Calculated properties

Compound, Symmetry, Functional, Total magnetic moment per atom [μB/atom]
vanadium lead bromide VPb2Br6, "C2/m, no. 12", HSE06, 0.33